## cubic TiCoCuIn (F-43m)
hybrid DFT (HSE06) results
remark: without LO-TO splitting
highest zone-center phonon: 230 cm-1

## Pt2Si (I4/mmm), +2.4% biaxial strain in the (100) plane
DFT (r2SCAN) results
remark: without LO-TO splitting
highest zone-center phonon: 325 cm-1